{"formula": "methylated amorphous SiO2 (a model of SiOCH), with 2.8 Si-CH3 and 1.4 OH per nm²", "case": "Hf(NO3)4 adsorbed, 1.45 nm² cell, gas at 10 Pa", "xc": "transition-state theory on ωB97M-V//r2SCAN+rVV10", "remark": "not checked against measurements; one patch of a glass that a learned potential made; the slab may have a lower form", "log10 of the equilibrium fractional coverage by the intact molecule, ignoring reactions (250 °C)": -5.6}